GaAl2As3(100) in #31, 4.0 Å film
functional: r²SCAN+SOC
calculated band gap: 2.2 eV

TaRu3Ge2 in P4/mmm, (101) surface, 11.4 Å film
functional: r²SCAN+SOC
calculated band gap: 0.0 eV